Calculated properties

## TiNi6Al [P4/mmm, #123]
MACE-MPA-0 (machine-learned potential) results
mean atomic volume: 11.6 A^3/atom